R-3m KDyS2 (0001) grown on Pm-3m BaSnO3 (100), fit 3 / r²SCAN+rVV10 / work of separation (WoS) 0.711 J m-2 / d_min (film–substrate) 2.70 angstrom / interfacial dipole -2.40 eV
Mo(110) on Mo2C(110) (ζ-Fe2N structure) / r²SCAN+rVV10 / interfacial cleavage energy 4.59 J m-2 / W_ad (capped at 2γ_metal) 4.59 J m-2 / Young contact angle θ_Y 68.8 degrees / film–substrate separation 1.93 angstrom